DFT results

1. TlSe-type InGaTe2 [I4/mcm]: r2SCAN+rVV10 mean Bader basin volume (In) 26.9 Å³, mean Bader basin volume (Ga) 16.9 Å³, mean Bader basin volume (Te) 37.7 Å³